optB88-vdW run on InPtRhSc [F-43m, cubic] finished: volume = 17.4 Å³ per atom
r2SCAN meta-GGA run on Cu2KNaSe2 [P-3m1, trigonal], -2% (0001) biaxial strain finished: volume = 21.3 Å³ per atom
HSE06 hybrid DFT run on InTaZr2 [P4/mmm, tetragonal] finished: volume = 21.3 Å³ per atom
AM05 run on HfTiMoZn [F-43m] finished: volume = 16.4 Å³ per atom